Mg2ScCu [P4mm, tetragonal], neutral copper vacancy, 32 atoms per supercell; r2SCAN; mean outward relaxation of the nearest neighbours around the defect: -0.020 Å; largest host-atom relaxation distance: 0.057 Å